When CaYIr2 (P4/mmm) is calculated with PBEsol, the calculated electronic band gap is 0.0 eV.
When In3AlP2Sb2 (Pmm2) (constrained to the In3AlAs2Sb2 lattice) is calculated with HSE06, the calculated electronic band gap is 0.5 eV.
When Y2C electride (R-3m) (+1.6% biaxial strain in the (0001) plane, other dimensions held) is calculated with r²SCAN+D3(BJ)-ATM, the calculated electronic band gap is 0.0 eV. Measurements on unstrained Y2C (R-3m) find a band gap of 0 eV (metallic, no gap).
When CaAlF6 (Fm-3m) (+1.5% [111] uniaxial strain, lateral dimensions fixed) is calculated with vdW-DF3-opt1, the calculated electronic band gap is 0.0 eV.